DFT results

When PtCoFeMn (space group I4̄m2) is calculated with LDA (remark: not the ground state), the average DOS within approximately ±0.2 eV of the Fermi level is 1.483 states/eV per atom, the mean magnitude of the group velocity on the Fermi surface is 2.583 10⁵ m/s, the electron spin polarization in an energy window around E_F is 32.25 % and the maximum site-projected spin moment is 1.821 μB. We ran SCAN on AlGaCuNi (space group F4̄3m) and found that its average DOS within approximately ±0.2 eV of the Fermi level is 0.217 states/eV per atom and its mean magnitude of the group velocity on the Fermi surface is 10.98 10⁵ m/s. We ran rev-vdW-DF2 on Nb2WCo4Pt (space group Pmmm) and found that its average DOS within approximately ±0.2 eV of the Fermi level is 0.854 states/eV per atom. We ran HSE06 on AlWO₄ (space group Cmmm) (-0.75% biaxial strain parallel to (001)) and found that its average DOS within approximately ±0.2 eV of the Fermi level is 0.057 states/eV per atom, its E_strain is 1.945 meV atom⁻¹ and its average in-plane stress (σ_xx + σ_yy)/2 (tensile > 0) is -4.161 GPa. We ran optB88-vdW on Ir₂MoHg (space group P4/mmm) and found that its average DOS within approximately ±0.2 eV of the Fermi level is 0.558 states/eV per atom and its mean magnitude of the group velocity on the Fermi surface is 6.049 10⁵ m/s. We ran r2SCAN+D3(BJ)-ATM+SOC on Ti2HfMoC4 (space group C2/m) and found that its average DOS within approximately ±0.2 eV of the Fermi level is 0.321 states/eV per atom. We ran optB88-vdW on Sr4Hg5La (space group P4/mmm) and found that its average DOS within approximately ±0.2 eV of the Fermi level is 0.709 states/eV per atom. We ran GFN1-xTB (tight binding) on ordered Sn₀.₅Si₂.₅C (space group Pmm2) (shear strain of +1.8% between the [010] and [100] directions) (remark: doubtful: it relaxed to a cell whose proportions differ from the given one's by over 8%) and found that its average DOS within approximately ±0.2 eV of the Fermi level is 0.400 states/eV per atom, its E_strain is 1.621 meV atom⁻¹ and its shear stress is 1.947 GPa. When PbInTe₂ (space group P4/mmm) (at the lattice parameters of InGeTe₂) is calculated with PBEsol, the average DOS within approximately ±0.2 eV of the Fermi level is 0.373 states/eV per atom and the mean magnitude of the group velocity on the Fermi surface is 6.589 10⁵ m/s. We ran TM on Y2InGa (space group P4/mmm) (remark: doubtful) and found that its average DOS within approximately ±0.2 eV of the Fermi level is 0.517 states/eV per atom and its mean magnitude of the group velocity on the Fermi surface is 3.889 10⁵ m/s. We ran HSE06 on AlRu₄Ti₅ (space group P4/mmm) and found that its average DOS within approximately ±0.2 eV of the Fermi level is 0.393 states/eV per atom, its G_VRH is 104.8 GPa, its polycrystalline Young's modulus (Hill) is 268.3 GPa, its C11 is 399.4 GPa, its C12 is 111.7 GPa and its C13 is 149.0 GPa. We ran r2SCAN on MgTaCoAu (space group P4mm) (on the lattice of MgTaPtAu) and found that its average DOS within approximately ±0.2 eV of the Fermi level is 0.746 states/eV per atom and its mean magnitude of the group velocity on the Fermi surface is 3.229 10⁵ m/s.